| crystal | space group | case | theory | remark | result |
|---|---|---|---|---|---|
| CoNiCu2 | P4mm | (001)-plane biaxial strain: -3.6% | PBEsol | - | calculated band gap 0.00 eV |
| WMo | Cmmm | -0.8% uniaxial strain parallel to [001] | AM05 | - | volume 15.5 Å^3/atom |
| SeS | C2 | C2 order with 33% unlike pairs | PBE+D3(BJ) | doubtful | energy per atom referenced to the C2-ordered phase with 100% unlike pairs -10.36 meV per atom |
| HfSSe | P3m1 | - | GW (G₀W₀@PBE) | - | calculated minimum direct energy gap 2.428 eV |
| SnSi4C | P3m1 | under biaxial strain of +1.6% in the (0001) plane, other dimensions fixed | r2SCAN | - | density of states within about 0.2 eV of the Fermi energy 0.141 states/eV per atom; elastic strain energy 5.032 meV per atom; average in-plane stress (tensile positive) 2.786 GPa |
| MgZnW2O8 | P2 | - | PET-OMAD-S (machine-learned potential) | without LO-TO splitting | maximum zone-center phonon frequency (no LO-TO splitting) 887 cm^-1 |
| LiAlSe2 | R3m | - | PBE+D3(BJ) | - | volume 22.4 Å^3/atom |
| BaCO3 | P6_3/mmc | - | PBE0 | - | calculated band gap 6.36 eV |